compound, space group, theory, remark, net magnetization [Bohr magnetons per atom]
CMoNSc, No. 186, r2SCAN, -, 0.00
Cs₂FNbO₃, No. 8, r2SCAN, -, 0.00
H₆Na₂O₆Sn, No. 148, r2SCAN+rVV10, -, 0.00
PSBr, Ama2, r2SCAN+D4, -, 0.00
Sr3Ga2TiO8, P21, r2SCAN, -, 0.00
KNaTl, No. 63, r2SCAN, -, 0.00
B₂O₁₂W₃, No. 1, r2SCAN, -, 0.00
BCuO₂, No. 9, HSE06, -, 0.00
B₄MoNb, No. 191, r2SCAN, -, 0.00
LiAl(CN2)2, C2/m, r2SCAN, -, 0.00
N₂SrTa, No. 194, r2SCAN, -, 0.00
fergusonite CeNbO₄, -, r2SCAN, the magnetic order is undecided, 0.17
CaCuAs, P63/mmc, r2SCAN+rVV10, -, 0.00
Ba₂O₆TeTl, No. 87, r2SCAN, -, 0.00
B2 LiTl, -, r2SCAN, -, 0.00
příbramite (CuSbSe₂), -, r2SCAN+rVV10, -, 0.00